| formula | space group | system | theory | remark | result |
|---|---|---|---|---|---|
| Ba₃P₁₄ | P2₁/c | conduction electrons | HSE06 with spin–orbit coupling | - | absolute Seebeck coefficient S(T = 900 K) at doping level N = 1e+18 cm⁻³ -720 μV/K; absolute Seebeck coefficient S(T = 900 K) at doping level N = 1e+19 cm⁻³ -522 μV/K; absolute Seebeck coefficient S(T = 900 K) at doping level N = 1e+20 cm⁻³ -325 μV/K; absolute Seebeck coefficient S(T = 900 K) at doping level N = 1e+21 cm⁻³ -138 μV/K |
| Sc2VO4(AsO4) | I-4m2 | - | r²SCAN | signs depend on the cell's orientation | piezoelectric modulus e15 -0.13 C/m²; piezoelectric modulus e31 0.34 C/m² |
| FeAs3O9 | Cc | - | r²SCAN+U | without LO-TO splitting | top zone-centre optical mode 1006 cm-1 |
| Ca₃Si₂O₇ | P2₁/c | - | r²SCAN | - | vibrational free energy F_vib at T = 50 K 80 meV per atom; vibrational free energy F_vib at T = 100 K 78 meV per atom; vibrational free energy F_vib at T = 200 K 71 meV per atom; vibrational free energy F_vib at T = 298 K 56 meV per atom; vibrational free energy F_vib at T = 600 K -23 meV per atom; vibrational free energy F_vib at T = 1000 K -180 meV per atom |